r²SCAN+rVV10 predicts that ZnGa<sub>4</sub>P<sub>4</sub>S (Imm2) has a bulk modulus K of 87 GPa.

r²SCAN gives (SF3)(BF4) (Pnma) a bulk modulus K of 8 GPa.

PBEsol predicts that NiZnGa<sub>4</sub> (P4/mmm) has a bulk modulus K of 88 GPa.

r²SCAN gives BaPdF<sub>6</sub> (R-3m) a bulk modulus K of 57 GPa.

r²SCAN gives ordered KIn<sub>0.5</sub>Ga<sub>0.5</sub>Sn<sub>2</sub> (Cc) a bulk modulus K of 35 GPa.

r²SCAN+U predicts that Li<sub>3</sub>VO<sub>4</sub> (I-42m) has a bulk modulus K of 71 GPa.

r²SCAN gives ZnBeS<sub>2</sub> (I-42d) a bulk modulus K of 87 GPa.

r²SCAN gives TiNb<sub>2</sub>AlB<sub>8</sub> (P6/mmm) a bulk modulus K of 251 GPa.

r²SCAN+rVV10 predicts that antiperovskite Sr<sub>3</sub>GeO (Pnma) has a bulk modulus K of 51 GPa.

r²SCAN+U predicts that Ca<sub>2</sub>Co<sub>11</sub>O<sub>22</sub> (P1) has a bulk modulus K of 59 GPa.

r²SCAN+rVV10 gives LaBe<sub>2</sub>N<sub>2</sub> (P4/mbm) a bulk modulus K of 141 GPa.

r²SCAN+rVV10 gives Cs<sub>2</sub>RuOs(CN)<sub>6</sub> (Fm-3m) a bulk modulus K of 98 GPa.

r²SCAN+rVV10 gives InGe<sub>3</sub>Te (P6<sub>3</sub>mc) a bulk modulus K of 38 GPa.

r²SCAN predicts that Zr9O2N4 (P-3c1) has a bulk modulus K of 199 GPa.

r²SCAN predicts that Cs<sub>4</sub>Mg<sub>3</sub>Cl<sub>2</sub>F<sub>8</sub> (Cmce) has a bulk modulus K of 24 GPa.

PBEsol predicts that Na2BaCaTa4O12 (Immm) has a bulk modulus K of 157 GPa.

r²SCAN predicts that Be<sub>2</sub>BN (R-3m) has a bulk modulus K of 184 GPa.

r²SCAN predicts that TiPtPb (F-43m) has a bulk modulus K of 135 GPa.

r²SCAN+rVV10 predicts that Nb<sub>3</sub>TeIBr<sub>3</sub>Cl<sub>3</sub> (P3m1) has a bulk modulus K of 25 GPa.

r²SCAN+U predicts that Ta<sub>2</sub>V<sub>4</sub>O<sub>9</sub> (P3c1) has a bulk modulus K of 174 GPa.

r²SCAN+rVV10 gives CoNiGa<sub>2</sub> (Fm-3m) a bulk modulus K of 179 GPa.

r²SCAN predicts that CuTi<sub>6</sub>NbN<sub>8</sub> (Fm-3m) has a bulk modulus K of 279 GPa.

r²SCAN predicts that PbP2N4 (Ama2) has a bulk modulus K of 153 GPa.

r²SCAN+rVV10 predicts that MgInAlS<sub>4</sub> (P2/m) has a bulk modulus K of 41 GPa.